α-quartz O2Si, Y replacing Si; DFT-r2SCAN (remark: this charge state isn't settled); local moment on the Y atom (charge +2, in its PAW sphere): -0.01 μB
WSe2 (space group P63/mmc), 2H polytype, in shear on (10-10) along [-12-10], other stresses relaxed; rev-vdW-DF2 (remark: the same calculation in r2SCAN+rVV10 missed its lab check); ideal shear strength (first peak of the true stress): 9.23 GPa
MgO, Al-B pair (Al_Mg–B_Mg), charge +1, Cs symmetry, local vibrational mode: the 3rd highest of 3; PBEsol at r2SCAN's lattice (remark: its lab check passed, but had no case like this); harmonic wavenumber: 794 cm-1
wurtzite AlN (space group P63mc), Y on Al's site next to Zn on Al's site, charge 0, spin 1/2, about Cs symmetry, nucleus: N with 4 Al at 1.85 to 1.91 Å, 2.85 Å from the atom with the most spin, mean of 2 alike; DFT-HSE06; principal ¹⁴N hyperfine value (smallest in size): -0.65 MHz; principal ¹⁴N hyperfine value (middle in size): -0.65 MHz; principal ¹⁴N hyperfine value (largest in size): 3.71 MHz; core-polarization part of the isotropic ¹⁴N hyperfine coupling: -1.30 MHz
hydroxylated monoclinic HfO2(-111), with 2.3 terminal OH and 2.3 bridging OH per nm², then modified (OH replaced by Cl: 3.1 per nm²), recoil ejection of Hf from the surface, kick along the outward normal to the Hf atom, which has 5 Hf-O and 2 Hf-Cl bonds to the surface and lies 1.83 Å below the highest atom, 1.31 nm² cell at 0 K; r2SCAN molecular dynamics (remark: not checked against measurements; may be off, as the trajectory didn't conserve energy well; it passes close to another atom); threshold recoil energy (at which the Hf leaves as HfCl2O): 19.8 eV
α-Al2O3, Zn-H pair (Zn_Al–H_i), net magnetization 2 μB (q = +2), 1 μB (q = +1); DD-r2SCAN (remark: it has rearranged away from the named sites; one vibration describes it poorly; such values missed their lab check); Huang Rhys factor (charge +2, from the geometry of charge +1): 66; effective phonon energy (charge +2, along the +2/+1 configuration coordinate): 22 meV; Huang Rhys factor (charge +1, from the geometry of charge +2): 63; effective phonon energy (charge +1, along the +2/+1 configuration coordinate): 21 meV; emission width at 0 K (electron capture at charge +2): 0.56 eV
diffusion of hydrogen atoms along the Σ9 coincidence-site-lattice symmetric tilt boundary (221)[1-10] in fcc copper; DFT-r2SCAN (remark: this method missed its lab check); activation energy including any defect formation (along [1-10]): 0.16 eV; activation energy including any defect formation (along [11-4]): 0.42 eV; activation energy in the easiest direction minus the bulk's: -0.20 eV; activation energy in the easiest direction minus the bulk's, plus the segregation energy: -0.40 eV
B-O5Ta2 (space group C2/c, No. 15), B replacing O, occupying 8f with 2 Ta neighbours at an average 1.92 Å; r2SCAN with HSE06 band edges (remark: such peaks were too low in GaN); emission peak if radiative (hole capture at charge 0): 3.30 eV
a bilayer of PtSSe (S-Pt-Se from the bottom) on PtSSe (Se-Pt-S from the bottom) midway between AcB CbA and AcB AcB stacking, sites lettered from the bottom, anions in capitals; r2SCAN+rVV10 (remark: not checked against measurements); energy relative to AcB CbA stacking: 8.48 meV per unit cell; interlayer spacing between the facing atomic planes: 3.001 Å
Si2Cl6–MoSi2(110) adsorption system (tetragonal substrate, molybdenum/silicon surface termination); RPBE//rev-vdW-DF2 (remark: the same calculation in rev-vdW-DF2 missed its lab check); adsorption energy (negative if bound): -0.07 eV; formation energy (against HCl(g), SiH4(g) and H2(g)): -4.08 eV
InLu2Ni2 (space group Cmmm, No. 65), cell chosen so that a < b; r2SCAN with spin–orbit coupling (remark: not checked against measurements); Fermi surface area summed over both spins: 22.7 Å⁻²; mean Fermi velocity: 6.00 ×10⁵ m/s; density of states at the Fermi level: 0.484 states/(eV atom)
gaseous MoF3Cl3, name: trichlorotrifluoromolybdenum; binary-encounter-Bethe (BEB) theory on G0W0 levels//ωB97X-D3(BJ) (remark: not checked against measurements); total electron-impact ionization cross section at 12 eV: 0.0231 Å²; total electron-impact ionization cross section at 15 eV: 1.37 Å²; total electron-impact ionization cross section at 20 eV: 4.96 Å²; total electron-impact ionization cross section at 30 eV: 10.5 Å²; total electron-impact ionization cross section at 50 eV: 15.6 Å²; total electron-impact ionization cross section at 70 eV: 17.1 Å²
hafnon (HfO4Si), interstitial N atom, at the global minimum of its migration energy profile; DFT-PBEsol (remark: not checked against measurements); relaxation volume (charge +3, Fermi level at the valence band top): 8.2 Å³; relaxation volume (charge +3, Fermi level at the conduction band bottom): 19.1 Å³
BiSbTe3 (space group P2/m, No. 10), interstitial F atom, ordered alloy; DFT-HSE06 (remark: an unsure finite-size correction; a lower state may be missing; spin-orbit coupling matters here, and is left out; this method missed its lab check); transition level above valence band (+1/-1): 0.12 eV; transition level below conduction band (+1/-1): 0.52 eV
CH2C(O)CHCCH* → CH2CCHCCH* + O* on Al-precovered Al/Ir-terminated IrAl(110) (11.7 Al/nm²), simulation cell of 1.02 nm² in the surface plane; optB88-vdW//rev-vdW-DF2 (remark: the same calculation in rev-vdW-DF2 missed its lab check on clean surfaces' barriers; the surface itself rearranges); activation barrier from the adsorbed reactant: 1.22 eV
aluminum and titanium co-doped monoclinic Hf0.5Zr0.5O2 (P21/c) on 6.25% and 3.12% of cation sites respectively, with 1.56% of O sites vacant for charge compensation, zero external stress, random alloy modelled by one Zr15Hf14Al2TiO63 SQS; r2SCAN+rVV10 (remark: not checked against measurements); calculated band gap (counting any defect levels): 3.72 eV
initially bare Ag(111), after adsorbing 6.9 O per nm², reaction H2O(g) → O(surface) + H2(g), 0.86 nm² cell; r2SCAN+rVV10 (remark: this method missed its lab check; a rebuilt layer, which a real surface needn't reach); mean reaction energy (from zero up to this coverage): 1.89 eV
aniline adsorbed on GaN(0001), with three Cl for every four top Ga atoms, associative (non-dissociative) adsorption at 0.95 nm⁻²; r2SCAN+rVV10 (remark: the slab has an unscreened polarization field; a bond of the surface opens); net Bader charge on the adsorbate: 0.15 e; vacuum level shift on adsorption: -0.36 eV
tetragonal perovskite O3PbTi, interstitial Mo atom; DFT-r2SCAN (remark: the spin is unsure; a lower state may be missing); unpaired electrons (charge +1): 3; unpaired electrons (charge 0): 2
single Co atom adsorbed on a pseudomorphic Rh bilayer on Ru(0001); RPBE (remark: the same calculation in r2SCAN+rVV10 missed its lab check on metal adatoms; the added element's arrangement is assumed); adsorption energy from the free atom (negative if bound): -3.410 eV
product complex of the vapor-phase ligand redistribution TaCl5 + Ga(CH3)3 → Ta(CH3)Cl4 + Ga(CH3)2Cl, spin multiplicity 1; r2SCAN-D4//ωB97X-D3(BJ) (remark: not checked against measurements); enthalpy at 298 K relative to the separated reactants: -76.8 kJ/mol
non-crystalline In-Zn oxide of metal composition In:Zn = 2:1, O atom (bonded to 4 In; 3.72 Å from the defect) at an O vacancy (charge +2; the missing O was bonded to 3 In; nearest metals In at 2.3 Å, In at 2.7 Å, In at 2.8 Å, Zn at 2.9 Å and Zn at 3.0 Å); HSE06 on r2SCAN geometries (remark: such values missed their lab check; a learned potential made the glass; includes a lasting rearrangement of the glass); quadrupole coupling C_Q of ¹⁷O: 2.46 MHz
wurtzite GaN with 16.7% Ca and 16.7% Hf on the cation sublattice, (0001) layer under equibiaxial strain of -2%, one Ga32Ca8Hf8N48 special quasi-random cell, domain-wall-free polarity inversion through the h-BN-like layered structure; DFT-r2SCAN (remark: the same calculation in r2SCAN+rVV10 missed its lab check; real films switch at far lower fields); intrinsic coercive field from the path's steepest slope (forward): 33.5 MV/cm; intrinsic coercive field from the path's steepest slope (backward): 38.5 MV/cm
α-quartz GeO2 (space group P3121), interstitial H next to interstitial H, charge +1, spin 1/2, about C1 symmetry, nucleus: O with 1 H at 0.98 Å and 2 Ge at 1.85 to 1.99 Å, 1.99 Å from the atom with the most spin; DFT-HSE06 (remark: this charge is never the stable one); principal ¹⁷O hyperfine value (smallest in size): -40.6 MHz; principal ¹⁷O hyperfine value (middle in size): -40.8 MHz; principal ¹⁷O hyperfine value (largest in size): -53.2 MHz; core-polarization part of the isotropic ¹⁷O hyperfine coupling: 2.32 MHz